monoclinic Y3Sc2AlN6 in C2/m, #12, neutral Sc_Y defect (site 2 of 2), 36-atom cell, μi = μi(pure element) by vdW-DF-C09 (remark: doubtful: it includes the strain energy of another functional's geometry) => formation energy -0.4 eV
MoTlO4 in Cmmm by r²SCAN => lattice constant a 6.868 Å, lattice constant b 6.923 Å, lattice constant c 3.249 Å, density 7.832 g/cm³, mean distance to the nearest neighbour 1.990 Å, mean distance from Mo to its 6 nearest neighbours 1.984 Å
trigonal Hf3TiSe8 in P-3m1, #164, Br_Se defect (site 3 of 4), 1/24 substitution by HSE06+D3(BJ) (remark: doubtful: it includes the strain energy of another functional's geometry) => substitution energy -0.3 eV
monoclinic CdZn4Se2Te3 in Cm, #8 by r²SCAN => electron effective mass 0.11 m_e
trigonal MgZn3Se3Te (11-20) surface in P3m1, #156, thickness t = 8.2 Å by HSE => surface energy 0.3 J/m2
tetragonal Sc3CuAl2 (101) surface in P4/mmm, #123, thickness t = 6.1 Å by HISS => work function 3.9 eV
IrCu in Fddd by r²SCAN => lattice constant a 5.288 Å, lattice constant b 5.290 Å, lattice constant c 7.425 Å, density 16.36 g/cm³, mean distance to the nearest neighbour 2.635 Å, mean distance from Cu to its 12 nearest neighbours 2.638 Å
HgZn3SeTe3 in Amm2, Ga substituting for Zn (next to 1 Se and 3 Te), 1 in 12 by SG4 (remark: doubtful: it includes the strain energy of another functional's geometry) => substitution energy 0.8 eV
monoclinic MnAg4Pt4 in Cm, #8 by PBEsol+DMFT => largest lasting moment of a d shell in the paramagnet 4.022 μB, largest instantaneous moment of a d shell 4.112 μB
V2O5 in C2/m, sheet, 1 layer by optB86b-vdW => electron affinity 6.8 eV [experiment: V2O5 (Pmmn): electron affinity = 6.46 eV]
orthorhombic Mg2LaPd in Cmcm, #63 by GGA-PBEsol => formation energy -0.5 eV/atom
In2CrMnO6 in P1, neutral O vacancy (site 1 of 6), 30-atom cell by r2SCAN+rVV10 => net spin moment of the cell 21 μB, largest spin moment on one atom 3.756 μB
Sr2CuAsO in P21/m by HSE => mean distance from Sr to its 2 nearest neighbours 2.613 Å
CsAuTe2Se in C2/c, (010) surface, 13.2 Å film by LDA => ionization potential 4.2 eV
monoclinic Ga6Te3Se2S in Cm, #8, neutral v_Se defect (site 2 of 2), 36 atoms per supercell by rVV10 => calculated gap between filled and empty levels 0.101 eV
stannite Ag2CdGeSe4 by PET-OMAD-S (machine-learned potential) => bulk modulus 54 GPa
trigonal BaSrZn2Sn2 in P-3m1, #164 by r²SCAN => lattice constant a 4.653 Å, lattice constant c 9.566 Å, density 5.492 g/cm³, mean distance to the nearest neighbour 2.984 Å, shortest distance between two atoms 2.687 Å
WCo2Pt in I-4m2, (100) surface, 5.5 Å film by r²SCAN => mean distance to the nearest neighbour 2.574 Å, distance between the film's outermost nuclei 3.744 Å, shortest distance between two atoms 2.502 Å
CsZnAs in C2/m, (010) surface, 10.4 Å film by GGA-PBEsol => ionization potential 3.6 eV
monoclinic Sc2Zr3Ni2 (110) surface in C2/m, #12, thickness t = 9.3 Å by HISS => density of states within about 0.2 eV of the Fermi level 0.732 states/eV per atom
tetragonal NbIr2Cu in I4/mmm, #139 by r²SCAN => formation energy -0.4 eV/atom
orthorhombic BeCu2SiSe4 in Amm2, #38 by GGA-PBEsol => volume 19 Å³/atom
Al2Ge2O7 in P21/m, neutral O vacancy (site 5 of 5), 44-atom cell by DD-r2SCANH => calculated widest gap near the Fermi level 4.915 eV, calculated gap between filled and empty levels 4.915 eV
InNbO3, two-dimensional crystal by r²SCAN => lattice constant a 5.293 Å, height between the outermost atoms 5.051 Å
tetragonal HfPdCuSi2 (100) surface in I-4m2, #119, thickness t = 5.6 Å by HSE => calculated band gap 0.0 eV
LaYFe2CGe2 in Cm, neutral H interstitial, 28-atom cell, from the pure elements by MACE-MPA-0 (machine-learned potential) => formation energy -0.3 eV
K2CdSbH in P21/m, (100) surface, 14.1 Å film by GGA-PBEsol => ionization potential 2.0 eV
TaCuAl6 in P4/mmm, Mn substituting for Cu, 1 in 4 by MACE-MPA-0 (machine-learned potential) => substitution energy -1.2 eV
monoclinic VPd3Te8 in C2/m, #12, P_Te defect (site 1 of 3), 1/24 substitution by r²SCAN (remark: not the ground state) => lattice constant a 10.99 Å, lattice constant b 8.034 Å, lattice constant c 8.830 Å, mean distance from the doped site to its 3 nearest neighbours 2.394 Å, change in volume per atom -0.996 %
Y3AgZn2 in P4/mmm, (110) surface, 10.0 Å film by rMS-RPBEl => work function 3.3 eV
tetragonal Ta3Sn in P4/mmm, #123, neutral v_Sn defect, 32 atoms per supercell by HSE => density of states within about 0.4 eV of the Fermi level 0.536 states/eV per atom
Cr3NAs in I4/mcm, (100) surface, 10.5 Å film by GGA-PBEsol (remark: doubtful: the cells may be in different spin or electronic states, so their differences needn't come from the stated change) => work function 3.6 eV